Simulation summary

Task: estimate the PBEsol result for tetragonal PtCo₂Nb (space group P4/mmm).
Answer: E_form -0.40 eV atom⁻¹